First-principles data

According to ωB97X-D3(BJ), the transition state for gas-phase ligand exchange between BBr<sub>3</sub> and BCl<sub>3</sub> to give BBr<sub>2</sub>Cl and BBrCl<sub>2</sub> (singlet path, step 2 of 2) has a B–Br separation for the bond created by the reaction of 2.02 angstrom and a Mayer bond order of the B–Br bond formed in the reaction of 0.97.

According to ωB97X-D3(BJ), the transition state for the gas-phase protolysis reaction BHBr<sub>2</sub> + H<sub>2</sub> → BH<sub>2</sub>Br + HBr (singlet path) has a B-Br distance (breaking bond) of 2.28 angstrom, a Mayer bond order (MBO) of the B–Br bond being broken of 0.66, a breaking H–H bond length of 1.15 angstrom, a Mayer bond order of the breaking H-H bond of 0.26, a forming B–H bond length of 1.26 angstrom and a BO_Mayer(B–H) of the forming bond of 0.66.